Task: estimate the r2SCAN+rVV10 result for Sr2Ca5Zn2As2Se6 in P-3m1.
Answer: Young's modulus 90 GPa

Q: What does r2SCAN give for NaSm$_{2}$IrO$_{6}$ in P2$_{1}$/c (remark: 4f moments left out; the magnetic order is undecided)?
A: The largest atomic moment is 0.86 μB, the magnetisation is 0.18 T and the lead of parallel spins over the best other order is -4 meV per magnetic atom.